Calculated properties

Crystal, Space group, System, Method, Remark, Result
InGaZnO4 with an amorphous structure, -, "O atom (bonded to 1 Ga and 3 Zn; 3.52 Å from the defect) at interstitial H (charge -1; as H on metal; nearest metals Zn at 1.7 Å, In at 1.9 Å, Zn at 2.4 Å, In at 3.1 Å and Ga at 3.5 Å)", r²SCAN, such values missed their lab check; a learned potential made the glass; usually not the lowest form at this charge, quadrupole coupling C_Q of ¹⁷O 2.06 MHz; field-gradient asymmetry η 0.71
O-site N in amorphous Ga-Zn mixed oxide ([Ga]:[Zn] = 5:1), -, "at the position of a host O atom formerly bound to Ga (1.79 Å), Ga (1.88 Å) and Ga (1.91 Å)", HSE06, "a learned potential made the glass; not checked against measurements, and a related check on crystals missed; a single hole may be bound too weakly; one site in one model", effective correlation energy U 0.06 eV
(101)-oriented α-cristobalite SiO2 with a single-silanol surface concentration of 4.9 × 10¹⁴ cm⁻², -, "O atom (in C4H15HfN2O3Si; bonded to H and Hf; one of 2 alike) of the adsorbed product of the step Hf-O-H* + SiH(NMe2)3 → Hf-O-SiH(NMe2)2* + HNMe2 (earlier: HfCl4 binds at O-H and loses Cl as HCl, then H2O replaces the grafted group's Cl with OH, releasing HCl (three times)), areal coverage of 0.61 per square nanometer", PBEsol ΔSCF on r2SCAN+rVV10 geometries, not checked against measurements; the product may have lower forms, core-level O 1s binding-energy shift (relative to O bonded to 2 H in gaseous H2O) -2.29 eV
bare (110) face of tungsten, -, "reaction Hf(NMe2)4 → Hf(NMe2)3* + NMe2* (Hf(NMe2)4 = tetrakis(dimethylamido)hafnium) at a full inhibitor layer of pyridine (bound by pyridine → C5H4N* + ½ H2; 4.7 per nm²), 1.48 nm² supercell", optB88-vdW//r2SCAN+rVV10, "not checked against measurements; the inhibitors move aside, over an unknown barrier", reaction energy (from the separated reactants to the adsorbed products) 1.49 eV
gas-phase reaction AlMe2(O2CH) → AlHMe2 + CO2, -, -, PBE0-D3(BJ), not checked against measurements, reaction enthalpy at 298 K 186.7 kJ/mol; reaction entropy at 298 K and 1 bar 160 J/(mol K)
amorphous In-Ga oxide (In:Ga = 2:1), -, "O atom (bonded to 3 In and 1 Ga; 2.72 Å from the defect) at interstitial H (charge -1; as H on metal; nearest metals In at 1.9 Å, In at 2.0 Å, In at 2.4 Å, Ga at 2.7 Å and Ga at 3.2 Å)", LAK on r2SCAN geometries, such values missed their lab check; a learned potential made the glass; usually not the lowest form at this charge, quadrupole coupling C_Q of ¹⁷O -3.26 MHz
B4 ZnO, -, "indium-vacancy pair (In_Zn–V_Zn), at the energy minimum of the migration path", PBEsol, a rival form or path lies close; not checked against measurements, "relaxation volume (charge -1, Fermi level at the valence band top) 3.7 Å³; relaxation volume (charge -1, Fermi level at the conduction band bottom) 2.1 Å³"
Al2O3 on (0001) GaN, -, O atom (bonded to 2 Al at 1.81 to 1.90 Å and 1 Ga at 1.87 Å; 2.7 Å from the defect's centre; 0.8 Å into the amorphous Al2O3 from the interface at the Ga face (0001) of GaN) at an O vacancy (charge 0; 0.8 Å into the amorphous Al2O3 from the interface at the Ga face (0001) of GaN) in a stack, HSE06, one small model of the interface; the glass has partly ordered, intrinsic-atomic-orbital (IAO) charge of O (ground state) -0.83 e
Mo3S3Br, No. 148, r2SCAN-optimized geometry, PBEsol, -, "product ρλ of resistivity and mean free path (constant mean free path, along a) 36.2 ×10⁻¹⁶ Ω m²; product ρλ of resistivity and mean free path (constant mean free path, along c) 38.5 ×10⁻¹⁶ Ω m²; product ρλ of resistivity and mean free path (constant mean free path, from the conductivity's mean over directions) 36.9 ×10⁻¹⁶ Ω m²"
bare Mo(110) versus bare amorphous Al2O3, -, "initial uptake of MoCl5 after the inhibitor (dimethylamino)trimethylsilane (100 Pa; a layer with a one-molecule gap in each cell wherever it stays, which leaves bare Al2O3 with none), precursor at 10 Pa", transition-state theory on rev-vdW-DF2//r2SCAN+rVV10 (no better than guessing on published processes), "this method missed its lab check on sticking probabilities; first steps on ideal surfaces, not a film's selectivity; one patch of a glass that a learned potential made; this approach missed its lab check on selectivity; uptake on Mo(110) may be too high; uptake on bare Al2O3 may be too high", log10 of the uptake rate on Mo(110) over that on bare Al2O3 (250 °C) 0.0; log10 of the uptake rate on Mo(110) over that on bare Al2O3 (400 °C) 0.0
corundum (Al2O3), -, "fluorine-zinc pair (F_O–Zn_Al), charge 0, atom: F with 3 Al at 1.89 to 2.15 Å and 1 Zn at 2.36 Å, part of the defect", PBEsol ΔSCF on r2SCAN geometries, "such values missed their lab check, which had only other elements", core-level F 1s binding-energy shift (relative to F on O's site at charge +1) -0.75 eV
"SiCl3CH2CHCH2 on Ni-terminated δ-Ni2Si(100), indexed with b < a < c", -, -, optB88-vdW//rev-vdW-DF2, the same calculation in rev-vdW-DF2 missed its lab check, "adsorption energy (negative if bound) -1.76 eV; formation energy (against CH4(g), SiH4(g), HCl(g) and H2(g)) -1.45 eV"
zinc blende SiGe, No. 216, "silicon-site cobalt (Co_Si), ordered compound, not a random alloy, M_tot(q = -1) = 2 μB, M_tot(q = -2) = 3 μB", DD-r2SCAN, "such barriers missed their lab check, and real ones can be far lower", classical capture barrier from the configuration-coordinate curves (electron capture at charge -1) 0.41 eV; Marcus capture barrier (electron capture at charge -1) 0.43 eV; Marcus capture barrier (hole capture at charge -2) 0.94 eV
bare Ru(0001), -, "ordered monolayer of the thiol C12H26S (R-SH → RS* + ½ H2, R = dodecyl)", optB88-vdW on rev-vdW-DF2 geometries, "not checked against measurements; a small difference, which magnifies errors", "reaction energy per added molecule (on going from 3.97 to 4.54 per nm², negative if favourable) -3.3 eV; reaction energy per added molecule (on going from 4.54 to 5.29 per nm², negative if favourable) -2.7 eV"
the reaction H2* → 2 H* on Si-terminated CoSi2(111) precovered with 2.0 Co(Cp) per nm², -, 1.49 nm² cell, RPBE//rev-vdW-DF2, not checked against measurements, reaction energy (each species adsorbed separately) -0.27 eV
2H-WSe2, -, selenium-site fluorine (F_Se), DD-RSH-CAM, this method missed its lab check on levels, zero phonon line (electron capture at charge +1) 0.79 eV
HCl adsorbed on bare hexagonal La2O3(0001), -, "coverage 0.83 per nm², intact", RPA+rSE@PBEsol//r2SCAN+rVV10, "not checked against measurements; at best metastable, as a reacted form is lower in r2SCAN+rVV10", adsorption energy (negative if bound) -0.26 eV
gaseous Nb(SiH3)Cl3, -, name: trichloro(silyl)niobium, ωB97M-V//ωB97X-D3(BJ), not checked against measurements, adiabatic electron affinity 2.68 eV
"Kr–Sb pair (neutral atoms, isolated)", -, "spin treatment: unrestricted, state: lowest found", scalar-relativistic CCSD(T), unlike r2SCAN's, net number of unpaired spins (0.4 Å apart) 1; net number of unpaired spins (0.5 Å apart) 3; net number of unpaired spins (0.6 Å apart) 3; net number of unpaired spins (0.7 Å apart) 1
PtSbSe, No. 198, r2SCAN-optimized geometry, LAK, -, ballistic conductance per area (across the (001) plane) 0.341 ×10¹⁵ S/m²; ballistic conductance per area (across the (110) plane) 0.323 ×10¹⁵ S/m²; ballistic conductance per area (across the (111) plane) 0.328 ×10¹⁵ S/m²
amorphous In-Ga-Zn-O (In:Ga:Zn = 1:2:1), -, "O atom (bonded to 1 In, 1 Ga and 1 Zn; 3.88 Å from the defect) at interstitial H (charge +1; as a hydroxyl; nearest metals Ga at 2.4 Å, In at 2.6 Å, In at 2.7 Å, In at 2.9 Å and In at 3.0 Å)", r²SCAN, such values missed their lab check; a learned potential made the glass, quadrupole coupling C_Q of ¹⁷O 5.07 MHz; field-gradient asymmetry η 0.27
host-network oxygen near the interface of a-InGaZnO4 covered by a-Al2O3, -, "3.8 Å into the amorphous InGaZnO4 from interface 1, total charge +1, reaction: O-H → H on another O, sought towards the channel's middle", r2SCAN + harmonic transition-state theory, "one path at one site in one model; the reactants have a lower arrangement; only H's modes are counted, with one too many at the saddle; no tunnelling; not checked against measurements", "kinetic isotope effect on the forward rate, hydrogen over deuterium (at 125 °C) 1.9; kinetic isotope effect on the forward rate, hydrogen over deuterium (at 400 °C) 1.3"
Si-Si bond cleavage in Si(SiH3)F2-SiH3 (a cluster model of silicon) by NH3 in aqueous solution, -, "1 M etchant, 3 more waters treated explicitly, associative channel", ωB97M-V/SMD//B3LYP-D4, this method missed its lab check, electronic energy of the reactant complex relative to the separated reactants -35.0 kJ/mol; electronic energy of the first transition state relative to the separated reactants (Si-N forms and Si-O forms) -5.2 kJ/mol; electronic energy of the first intermediate relative to the separated reactants (adduct) -40.3 kJ/mol; electronic energy of the second transition state relative to the separated reactants (Si-Si breaks) 19.0 kJ/mol; electronic energy of the second intermediate relative to the separated reactants (with the bond broken and a new group on the center) 14.0 kJ/mol; electronic energy of the third transition state relative to the separated reactants (2 H transfers) 21.6 kJ/mol
In2O3 with an amorphous structure, -, "O atom (bonded to 3 In; 3.04 Å from the defect) at an O vacancy holding one H (charge +1; as H on metal; the missing O was bonded to 3 In; nearest metals In at 1.9 Å, In at 2.3 Å, In at 2.4 Å, In at 3.4 Å and In at 4.0 Å)", r²SCAN, "not checked against measurements; a learned potential made the glass; without the cell's charged background, about 0.2 eV higher per unit of positive charge; with the core hole its sign may differ", initial-state O 1s binding-energy shift (relative to its element's mean in the defect-free film) -0.07 eV; initial-state O 1s binding-energy shift (relative to the same atom without the defect) 0.03 eV